Compound & System & Functional & Remark & Mean optical permittivity \\
\hline
polar orthorhombic (Pca21) ZrO$_2$ with V on 12.5% of the cation sites and N on 6.25% of the anion sites & stress-free, one quasi-random Zr28V4O60N4 cell & DFT-r2SCAN & not checked against measurements; the polar phase is strongly distorted; a more distorted form of the stress-free polar phase is lower & 5.36 \\